Simulation summary

[r²SCAN] amorphous InGaZnO4, O atom (bonded to 3 In; 2.83 Å from the defect) at an O vacancy (charge 0; the missing O was bonded to 2 In and 1 Ga; nearest metals Ga at 1.7 Å, In at 1.9 Å, In at 2.7 Å, In at 3.5 Å and In at 3.6 Å) (remark: not checked against measurements; a learned potential made the glass; with the core hole its sign may differ): initial-state O 1s core-level binding energy shift relative to the O average in the defect-free film = -0.29 eV, initial-state contribution to the O 1s binding energy shift, referenced to the same atom with no defect present = 0.23 eV